With r²SCAN, we obtain for Al2Ti5C2N [#166] a mean Ti Bader volume of 9.6 Å3, a mean Al Bader volume of 21.9 Å3, a mean C Bader volume of 12.6 Å3 and a mean N Bader volume of 11.5 Å3.
Calculations on In4Sb3Se [#121] with r2SCAN+rVV10 yield a mean In Bader volume of 28.0 Å3, a mean Sb Bader volume of 42.4 Å3 and a mean Se Bader volume of 36.5 Å3.
With r²SCAN, we obtain for PtCo2Ti6 [#71] a mean Ti Bader volume of 12.1 Å3, a mean Co Bader volume of 18.3 Å3 and a mean Pt Bader volume of 28.5 Å3.
Calculations on SrTlIO6 [#163] with r²SCAN yield a mean Tl Bader volume of 16.4 Å3, a mean Sr Bader volume of 18.0 Å3, a mean I Bader volume of 8.5 Å3 and a mean O Bader volume of 15.8 Å3.
With r²SCAN, we obtain for Li3Pt2In3 [R3m] a mean Li Bader volume of 3.6 Å3, a mean Pt Bader volume of 29.6 Å3 and a mean In Bader volume of 21.5 Å3.
With r²SCAN, we obtain for Co3YC [#221] a mean Y Bader volume of 13.2 Å3, a mean Co Bader volume of 12.9 Å3 and a mean C Bader volume of 9.7 Å3.
Calculations on CdI2-type MgI2 with r2SCAN+rVV10 yield a mean Mg Bader volume of 6.5 Å3 and a mean I Bader volume of 48.1 Å3.
With r²SCAN, we obtain for TiPdAuGa [F-43m] a mean Ti Bader volume of 9.9 Å3, a mean Pd Bader volume of 18.5 Å3, a mean Au Bader volume of 21.1 Å3 and a mean Ga Bader volume of 13.4 Å3.
With r2SCAN+rVV10, we obtain for Bi2Sn2La5 [#64] a mean La Bader volume of 26.4 Å3, a mean Sn Bader volume of 39.6 Å3 and a mean Bi Bader volume of 46.6 Å3.
With r²SCAN, we obtain for Ti5SiSb2 [#140] a mean Ti Bader volume of 12.3 Å3, a mean Si Bader volume of 20.2 Å3 and a mean Sb Bader volume of 28.3 Å3.
Calculations on Ba6Rh2Pd [P-31m] with r²SCAN yield a mean Ba Bader volume of 39.7 Å3, a mean Rh Bader volume of 43.3 Å3 and a mean Pd Bader volume of 48.5 Å3.
With r2SCAN+rVV10, we obtain for C17H14BrMnN2O4S [P-1] a mean N Bader volume of 11.7 Å3, a mean H Bader volume of 6.4 Å3, a mean Mn Bader volume of 8.3 Å3, a mean C Bader volume of 10.2 Å3, a mean O Bader volume of 18.7 Å3 and a mean S Bader volume of 25.3 Å3.
Calculations on ordered LaGa2.5Al1.5 [#72] with r²SCAN yield a mean La Bader volume of 23.5 Å3, a mean Ga Bader volume of 24.4 Å3 and a mean Al Bader volume of 12.5 Å3.
With r²SCAN, we obtain for SnAuAg2S4 [#121] a mean Ag Bader volume of 21.6 Å3, a mean Au Bader volume of 24.9 Å3, a mean Sn Bader volume of 19.1 Å3 and a mean S Bader volume of 25.5 Å3.
With r2SCAN+U, we obtain for Ba2Fe3O8 [P-1] a mean Ba Bader volume of 23.8 Å3, a mean Fe Bader volume of 7.6 Å3 and a mean O Bader volume of 14.0 Å3.
With r²SCAN, we obtain for Rh13Al2 [P-1] a mean Rh Bader volume of 15.0 Å3 and a mean Al Bader volume of 5.5 Å3.